First-principles data

With r2SCAN+rVV10, we obtain for bare buckled-dimer Si(100), p(2×2) cell, following nitrogen adsorption to 10.2 × 10¹⁴ cm⁻² (1.18 nm² cell) (remark: a rebuilt layer, which a real surface needn't reach; this method missed its lab check on level shifts) a VBM of the upper half of the slab vs. vacuum of -4.74 eV and a CBM of the slab's upper half vs. vacuum of -4.24 eV.